We ran PET-MAD-S 1.6 (machine-learned potential) on Ta2NbWS8 (space group P2/m) and found that its min. optical phonon freq. at Γ (imag. as negative) is 74.57 cm-1.